Relaxed structures from a DFT study of Sb on As's site at the As core of the 90° Shockley partial in GaAs (F-43m)

They can include metastable forms and reference structures, such as a clean host or a free molecule. Learned potentials proposed many of the starting structures, and made any amorphous part.

The defect in the dipole's cell (As287Ga288Sb, charge -2), relaxed in r2SCAN:
576
Lattice="19.6274 -19.6999 0.0151 21.968 19.6999 -0.0305 0 0 16.0337" pbc="T T T"
Ga 22.716 -15.995 0.011
As 22.619 -13.538 0.009
Ga 17.992 -12.714 0.011
Ga 24.9 -12.677 0.004
As 10.973 -10.264 0.017
As 17.964 -10.253 0.01
As 24.872 -10.236 0.005
Ga 20.284 -9.435 0.01
As 20.319 -6.979 0.013
As 27.188 -6.997 0.009
Ga 22.636 -6.151 0.011
Ga 29.488 -6.209 0.023
Ga 8.594 -6.115 0.015
Ga 15.698 -6.144 0.004
As 29.521 -3.774 0.023
As 8.503 -3.658 0.017
As 15.825 -3.687 0.001
As 22.749 -3.697 0.017
Ga 3.813 -2.864 0.012
Ga 18.186 -2.873 0.008
Ga 25.065 -2.859 0.004
As 18.523 -0.429 0.009
As 25.376 -0.416 0.005
Ga 1.125 0.416 0.022
Ga 20.845 0.417 -0.003
As 28.127 2.822 0.001
As 35.431 2.812 -0.004
As 21.138 2.867 0.007
As 14.356 3 -0.004
Ga 30.533 3.577 0.046
Ga 16.64 3.746 0.005
Ga 23.473 3.699 0.006
Ga 37.736 3.703 -0.018
As 30.586 6.082 0.015
As 16.711 6.18 0.006
As 23.581 6.158 0.004
Ga 32.922 6.939 -0.011
Ga 19.004 6.989 0
Ga 25.912 6.976 0.008
As 12.131 9.419 -0.015
As 19.024 9.435 -0.002
As 25.945 9.439 -0.001
Ga 14.432 10.209 0.017
Ga 21.321 10.263 -0.008
Ga 28.271 10.262 0.004
As 14.407 12.642 0.044
As 21.283 12.717 -0.016
As 28.245 12.727 -0.01
Ga 16.689 13.469 -0.02
Ga 23.584 13.544 -0.016
As 23.479 15.998 -0.027
Ga 18.855 16.797 -0.027
Ga 31.843 -3.146 0.138
As 3.463 -0.412 0.079
Ga 7.91 0.401 0.059
Ga 13.883 0.618 0.276
Sb 32.335 -0.613 0.614
Ga 11.64 0.612 1.308
As 34.783 -0.607 1.75
Ga 12.175 -6.051 1.944
As 12.238 -3.568 1.855
As 10.965 2.934 1.899
Ga 8.701 7.016 1.95
As 16.979 -16.819 2.005
Ga 19.28 -15.986 2.013
As 19.166 -13.533 2.012
As 26.043 -13.503 1.992
Ga 14.458 -12.753 2.012
Ga 21.471 -12.714 2.012
As 14.459 -10.267 2.008
As 21.436 -10.259 2.012
As 28.304 -10.255 1.993
Ga 30.616 -9.503 2.005
Ga 9.813 -9.392 2.024
Ga 16.794 -9.438 2.016
Ga 23.738 -9.428 2.013
As 30.608 -7.081 2.01
As 16.834 -6.969 2.023
As 23.765 -6.978 2.014
As 9.826 -6.898 2.014
Ga 19.171 -6.156 2.019
Ga 26.071 -6.162 2.01
As 5.028 -3.667 2.024
As 19.293 -3.697 2.029
As 26.158 -3.709 2.01
Ga 35.118 -3.029 1.988
Ga 21.63 -2.862 2.018
Ga 28.466 -2.906 2.024
Ga 14.681 -2.811 1.985
As 21.915 -0.411 2.025
As 28.669 -0.441 1.975
Ga 17.494 0.405 2.041
Ga 24.253 0.429 1.993
Ga 39.311 0.429 1.975
As 4.236 2.874 2
As 17.714 2.861 2.01
As 24.616 2.874 2.014
Ga 34.134 3.556 1.998
Ga 20.017 3.693 2.014
Ga 26.996 3.672 2.013
Ga 6.489 3.757 1.963
Ga 13.209 3.822 1.973
As 20.127 6.15 2.006
As 27.077 6.144 2.013
As 34.088 6.065 1.989
As 13.268 6.24 2.003
Ga 29.429 6.939 2.024
Ga 15.575 6.98 2.009
Ga 22.436 6.984 2.007
As 15.584 9.412 2.016
As 22.472 9.443 2
As 29.458 9.431 2.007
Ga 17.873 10.238 2.004
Ga 24.786 10.273 2.001
As 17.837 12.683 1.994
As 24.762 12.734 1.992
Ga 20.12 13.521 1.99
Ga 27.079 13.572 1.997
As 20.016 15.972 1.975
Ga 22.292 16.814 1.977
As 21.991 19.273 1.989
Ga 32.903 -6.316 2.103
Ga 7.347 -2.789 2.064
As 15.203 -0.401 2.066
Ga 4.657 0.426 2.068
As 31.664 2.789 2.122
As 32.868 -3.895 2.193
As 7.039 -0.335 2.205
Ga 30.902 0.437 2.491
As 11.753 -0.36 3.637
Ga 35.745 0.408 3.846
Ga 11.19 -2.749 3.916
As 38.119 -0.43 3.913
Ga 9.854 3.805 3.929
As 9.844 6.236 3.946
As 20.437 -16.823 4.017
Ga 22.728 -15.993 4.022
As 15.672 -13.544 4.012
As 22.616 -13.543 4.017
Ga 17.993 -12.72 4.014
Ga 24.906 -12.718 4.011
As 10.976 -10.261 4.023
As 17.967 -10.261 4.015
As 24.863 -10.273 4.014
Ga 27.159 -9.472 4.003
Ga 13.299 -9.39 4.005
Ga 20.286 -9.441 4.016
As 20.323 -6.985 4.018
As 27.155 -7.041 4.013
As 13.319 -6.9 3.985
Ga 29.466 -6.328 4.012
Ga 22.636 -6.153 4.017
Ga 15.676 -6.112 4.026
Ga 8.673 -6 4.025
As 29.445 -3.915 4.007
As 36.246 -3.776 4.011
As 22.75 -3.7 4.019
As 15.77 -3.645 4.038
As 8.7 -3.492 4.031
Ga 3.789 -2.875 4.017
Ga 18.153 -2.854 4.032
Ga 25.066 -2.875 4.014
As 3.457 -0.42 4.021
As 25.303 -0.42 4.02
Ga 1.142 0.422 4.001
Ga 27.607 0.392 3.969
As 28.131 2.828 4.044
As 14.28 2.869 3.963
As 21.143 2.87 4.02
As 35.416 2.85 3.98
As 7.571 3 3.993
Ga 16.579 3.675 4.007
Ga 23.476 3.706 4.016
Ga 37.748 3.695 3.97
As 16.683 6.127 4.01
As 23.59 6.168 4.011
Ga 32.933 6.943 4.002
Ga 12.136 7.018 4.007
Ga 18.981 6.956 4.01
Ga 25.922 6.993 4.01
As 12.129 9.442 4.012
As 19.013 9.409 4.004
As 25.966 9.463 4.003
Ga 14.445 10.18 4.031
Ga 21.31 10.247 4.004
Ga 28.298 10.305 4.002
As 21.276 12.702 3.995
As 28.306 12.79 3.995
Ga 16.695 13.477 4.007
Ga 23.575 13.532 3.994
As 23.463 15.986 3.984
Ga 18.859 16.814 3.97
As 18.495 -0.41 4.097
Ga 14.051 0.395 4.055
Ga 20.835 0.419 4.056
Ga 30.552 3.632 4.121
As 30.582 6.116 4.066
As 14.434 12.602 4.061
Ga 31.665 -3.054 4.184
Ga 8.074 0.613 4.292
As 31.113 -0.65 4.733
Ga 10.31 0.603 5.332
As 28.843 -0.617 5.823
As 34.808 -0.477 5.869
Ga 39.263 0.416 5.934
As 10.937 2.927 5.911
As 16.956 -16.828 6.012
Ga 19.265 -15.999 6.02
As 19.157 -13.542 6.023
As 26.042 -13.5 6.03
Ga 14.502 -12.706 6.017
Ga 21.464 -12.722 6.023
As 21.428 -10.267 6.023
As 28.307 -10.255 6.008
As 14.481 -10.236 6.006
Ga 30.611 -9.477 6.032
Ga 9.815 -9.392 6.028
Ga 16.812 -9.425 6.019
Ga 23.73 -9.439 6.017
As 30.603 -7.05 6.039
As 16.851 -6.965 6.016
As 23.754 -6.991 6.023
As 9.826 -6.9 6.028
Ga 19.185 -6.153 6.023
Ga 26.061 -6.196 6.022
Ga 12.173 -6.052 6.01
As 26.122 -3.752 6.026
As 5.003 -3.697 6.013
As 19.312 -3.699 6.022
As 12.226 -3.565 6.009
Ga 28.425 -3.023 6.004
Ga 21.649 -2.865 6.029
Ga 35.082 -2.941 5.987
Ga 7.308 -2.81 6.015
As 21.965 -0.417 6.044
Ga 24.282 0.436 6.043
As 4.232 2.88 6.016
As 17.69 2.859 6.022
As 24.61 2.883 6.027
Ga 13.228 3.716 5.977
Ga 20.008 3.684 6.021
Ga 26.971 3.697 6.02
Ga 34.232 3.682 6.022
Ga 6.495 3.76 6.022
As 20.121 6.144 6.017
As 13.254 6.164 5.997
As 27.07 6.163 6.021
As 34.15 6.15 6.003
Ga 15.558 6.943 6.015
Ga 8.707 7.008 5.968
Ga 22.433 6.975 6.015
Ga 29.411 6.988 6.041
As 15.584 9.378 6.026
As 22.469 9.433 6.009
As 29.45 9.463 6.018
Ga 17.872 10.218 6.008
Ga 24.783 10.259 6.008
As 17.846 12.663 6
As 24.753 12.717 5.998
Ga 20.121 13.527 5.995
Ga 27.067 13.549 5.994
As 20.015 15.984 5.98
Ga 22.294 16.826 5.986
As 21.99 19.286 5.969
Ga 32.905 -6.297 6.061
As 32.872 -3.868 6.109
Ga 14.636 -2.782 6.066
As 6.757 -0.399 6.097
Ga 4.479 0.417 6.058
Ga 17.313 0.415 6.093
As 31.904 2.825 6.109
As 14.92 -0.332 6.21
Ga 32.566 0.43 6.344
As 10.201 -0.385 7.64
Ga 10.814 -2.773 7.916
Ga 35.906 0.358 7.877
Ga 9.869 3.777 7.931
As 20.428 -16.825 8.027
Ga 22.717 -15.994 8.029
As 15.673 -13.538 8.025
As 22.62 -13.536 8.028
Ga 17.993 -12.714 8.029
Ga 24.902 -12.674 8.021
As 10.978 -10.252 8.035
As 17.966 -10.252 8.028
As 24.877 -10.231 8.023
Ga 13.311 -9.417 8.015
Ga 20.287 -9.434 8.029
Ga 27.181 -9.427 8.012
As 20.325 -6.975 8.032
As 27.201 -6.983 8.026
As 13.353 -6.943 7.993
Ga 29.509 -6.194 8.043
Ga 8.595 -6.114 8.034
Ga 15.702 -6.14 8.023
Ga 22.644 -6.148 8.032
As 36.231 -3.788 7.981
As 8.504 -3.657 8.035
As 15.83 -3.684 8.021
As 22.766 -3.69 8.036
As 29.561 -3.744 8.037
Ga 3.813 -2.863 8.03
Ga 18.191 -2.87 8.033
Ga 25.091 -2.862 8.037
As 18.532 -0.426 8.036
As 25.491 -0.418 7.975
As 38.226 -0.438 7.962
Ga 1.119 0.417 8.037
Ga 20.859 0.417 8.038
Ga 27.885 0.415 7.979
As 35.435 2.811 8.005
As 7.626 2.883 8.003
As 21.139 2.868 8.029
As 28.18 2.86 7.996
As 14.355 3 8.015
Ga 16.639 3.746 8.026
Ga 23.473 3.702 8.033
Ga 37.741 3.698 8
As 30.594 6.117 8.026
As 9.837 6.21 7.968
As 16.711 6.178 8.025
As 23.58 6.16 8.025
Ga 12.134 6.989 7.999
Ga 19.003 6.99 8.021
Ga 25.912 6.974 8.029
Ga 32.935 6.955 8.011
As 12.128 9.42 8.012
As 19.024 9.436 8.019
As 25.946 9.438 8.018
Ga 14.437 10.183 8.022
Ga 21.321 10.265 8.011
Ga 28.269 10.269 8.024
As 14.421 12.609 8.038
As 21.284 12.718 8.003
As 28.245 12.732 8.009
Ga 16.69 13.471 7.992
Ga 23.585 13.545 8.003
As 23.479 15.999 7.992
Ga 18.852 16.8 7.983
As 3.459 -0.412 8.095
Ga 7.912 0.401 8.077
Ga 30.587 3.629 8.067
Ga 31.881 -3.025 8.163
Ga 13.88 0.62 8.296
As 32.412 -0.629 8.548
Ga 11.639 0.613 9.327
As 34.704 -0.611 9.761
As 12.238 -3.567 9.872
As 10.964 2.934 9.917
As 16.973 -16.823 10.025
Ga 19.274 -15.988 10.032
As 19.166 -13.533 10.031
As 26.043 -13.5 10.01
Ga 14.461 -12.753 10.031
Ga 21.471 -12.712 10.03
As 14.463 -10.266 10.026
As 21.441 -10.256 10.03
As 28.302 -10.249 10.014
Ga 30.606 -9.485 10.029
Ga 9.815 -9.39 10.044
Ga 16.797 -9.435 10.034
Ga 23.743 -9.422 10.032
As 30.598 -7.06 10.043
As 16.84 -6.966 10.041
As 23.778 -6.971 10.034
As 9.827 -6.897 10.033
Ga 19.179 -6.152 10.039
Ga 26.085 -6.15 10.032
Ga 12.176 -6.05 9.962
As 5.027 -3.666 10.042
As 19.311 -3.692 10.047
As 26.189 -3.698 10.039
Ga 35.094 -3.028 9.998
Ga 21.653 -2.856 10.042
Ga 14.681 -2.81 10.003
As 21.992 -0.41 10.035
As 28.783 -0.449 10.05
Ga 24.369 0.416 10.02
Ga 39.283 0.422 9.984
As 4.236 2.875 10.018
As 17.713 2.864 10.03
As 24.64 2.87 10.024
Ga 34.132 3.55 10.009
Ga 20.017 3.696 10.034
Ga 27.017 3.656 10.042
Ga 6.488 3.759 9.981
Ga 13.207 3.822 9.992
As 27.088 6.134 10.024
As 34.096 6.063 10.004
As 13.268 6.24 10.022
As 20.126 6.152 10.026
Ga 29.433 6.95 10.044
Ga 8.7 7.021 9.968
Ga 15.575 6.98 10.028
Ga 22.436 6.985 10.028
As 15.583 9.412 10.033
As 22.472 9.444 10.019
As 29.459 9.438 10.023
Ga 17.869 10.244 10.02
Ga 24.786 10.273 10.019
As 17.831 12.691 10.013
As 24.762 12.734 10.011
Ga 20.115 13.525 10.005
Ga 27.078 13.573 10.017
As 20.007 15.976 9.99
Ga 22.284 16.817 9.992
As 21.972 19.274 9.995
Ga 32.907 -6.345 10.071
Ga 28.506 -2.902 10.054
Ga 7.346 -2.789 10.082
As 15.203 -0.4 10.084
Ga 4.656 0.427 10.083
Ga 17.492 0.407 10.061
As 31.686 2.778 10.093
As 32.877 -3.949 10.151
As 7.038 -0.334 10.222
Ga 31.062 0.374 10.289
As 11.75 -0.361 11.654
Ga 11.189 -2.75 11.933
As 38.12 -0.43 11.937
Ga 35.711 0.359 11.893
Ga 9.854 3.808 11.946
As 20.436 -16.822 12.034
Ga 22.727 -15.989 12.039
As 15.666 -13.555 12.03
As 22.62 -13.536 12.034
Ga 17.987 -12.724 12.032
Ga 24.911 -12.705 12.029
As 10.979 -10.266 12.04
As 17.968 -10.263 12.033
As 24.875 -10.256 12.032
Ga 13.3 -9.391 12.021
Ga 20.288 -9.439 12.034
Ga 27.171 -9.439 12.023
As 20.332 -6.982 12.036
As 27.184 -7.002 12.036
As 13.321 -6.9 12.001
Ga 29.485 -6.218 12.045
Ga 15.677 -6.111 12.042
Ga 22.648 -6.144 12.037
Ga 8.672 -6.001 12.043
As 36.23 -3.756 12.032
As 22.779 -3.692 12.039
As 8.699 -3.493 12.048
Ga 3.785 -2.875 12.033
Ga 18.158 -2.852 12.044
As 32.296 -0.66 12.033
As 3.451 -0.419 12.032
As 25.433 -0.415 12.05
Ga 1.134 0.422 12.008
As 35.394 2.82 11.997
As 14.28 2.87 11.979
As 21.152 2.868 12.031
As 7.571 3.002 12.01
Ga 16.577 3.68 12.026
Ga 23.49 3.697 12.031
Ga 37.722 3.679 11.99
As 16.68 6.134 12.031
As 9.844 6.238 11.963
As 23.595 6.162 12.024
Ga 32.935 6.935 12.018
Ga 12.134 7.025 12.023
Ga 18.98 6.961 12.027
Ga 25.928 6.986 12.023
As 12.128 9.449 12.028
As 19.01 9.413 12.02
As 25.969 9.458 12.017
Ga 14.443 10.192 12.045
Ga 21.307 10.251 12.021
Ga 28.3 10.301 12.022
As 21.271 12.705 12.011
As 28.306 12.787 12.013
Ga 16.683 13.498 12.021
Ga 23.571 13.533 12.01
As 23.458 15.987 11.999
Ga 18.85 16.821 11.986
As 29.502 -3.792 12.074
As 15.774 -3.645 12.053
Ga 31.77 -2.994 12.126
Ga 25.103 -2.856 12.053
As 18.512 -0.41 12.102
Ga 14.048 0.396 12.07
Ga 20.861 0.416 12.054
As 28.152 2.824 12.065
Ga 30.552 3.617 12.103
As 30.59 6.106 12.065
As 14.426 12.612 12.062
Ga 27.805 0.355 12.165
Ga 8.073 0.614 12.309
Ga 10.309 0.604 13.349
Ga 39.281 0.413 13.944
As 10.938 2.928 13.927
As 16.95 -16.831 14.029
Ga 19.259 -15.999 14.035
As 19.158 -13.54 14.039
As 26.043 -13.497 14.046
Ga 14.488 -12.719 14.032
Ga 21.465 -12.718 14.039
As 21.434 -10.261 14.04
As 14.476 -10.245 14.022
As 28.309 -10.25 14.023
Ga 30.609 -9.461 14.043
Ga 9.814 -9.397 14.043
Ga 16.807 -9.431 14.034
Ga 23.737 -9.425 14.033
As 16.849 -6.969 14.031
As 23.771 -6.974 14.041
As 9.826 -6.904 14.044
Ga 19.184 -6.155 14.036
Ga 26.079 -6.151 14.04
Ga 12.172 -6.054 14.025
As 5.001 -3.698 14.028
As 19.312 -3.701 14.034
As 12.225 -3.566 14.025
Ga 21.65 -2.866 14.037
Ga 35.086 -2.9 14.026
Ga 7.306 -2.81 14.03
As 34.821 -0.45 13.986
As 21.97 -0.42 14.044
Ga 24.295 0.423 14.032
As 4.232 2.88 14.031
As 17.692 2.86 14.035
As 24.62 2.875 14.039
Ga 34.199 3.641 14.034
Ga 13.229 3.717 13.992
Ga 20.012 3.683 14.03
Ga 26.984 3.697 14.042
Ga 6.495 3.762 14.038
As 20.122 6.143 14.03
As 34.139 6.122 14.022
As 13.255 6.166 14.011
As 27.073 6.162 14.036
Ga 8.707 7.013 13.983
Ga 15.555 6.957 14.035
Ga 22.436 6.972 14.027
As 15.576 9.396 14.048
As 22.469 9.432 14.023
As 29.454 9.448 14.033
Ga 17.867 10.225 14.024
Ga 24.784 10.257 14.021
As 17.837 12.669 14.013
As 24.751 12.716 14.012
Ga 20.115 13.53 14.013
Ga 27.066 13.548 14.01
As 20.009 15.984 13.996
Ga 22.289 16.825 14.002
As 22.004 19.286 13.985
As 30.604 -7.034 14.053
Ga 32.909 -6.284 14.074
As 32.883 -3.87 14.105
As 26.186 -3.707 14.057
Ga 14.636 -2.782 14.079
Ga 28.47 -2.808 14.059
As 29.079 -0.461 14.072
As 6.754 -0.399 14.112
Ga 4.475 0.417 14.07
Ga 17.316 0.415 14.098
As 31.849 2.815 14.098
Ga 29.419 6.967 14.053
As 14.922 -0.332 14.221
Ga 32.358 0.389 14.17
As 10.2 -0.385 15.656
Ga 10.813 -2.774 15.931
Ga 27.737 0.361 15.896
Ga 35.992 0.382 15.908
Ga 9.87 3.777 15.946
As 20.427 -16.826 16.042
As 15.672 -13.536 16.041
Ga 13.305 -9.424 16.03
Ga 27.175 -9.436 16.027
As 13.349 -6.948 16.008
As 36.235 -3.794 16.002
As 38.282 -0.438 15.991
As 7.627 2.883 16.018
As 9.839 6.211 15.982
Ga 12.137 6.989 16.011
